Simulation summary

| Crystal | Symmetry | Case | Functional | Result |
|---|---|---|---|---|
| Li2La2Ti3O10 | I4/mmm | (001) surface, ending in half a plane of Li over O | DFT-r2SCAN | tensile surface stress τ averaged over in-plane directions -0.3 N/m |
| CsYMo2O8 | P2/c | (100) facet, terminated by a half-occupied layer of Cs over O | DFT-r2SCAN | out-of-plane displacement of outer cesium atoms (positive away from the slab centre) -0.42 Å |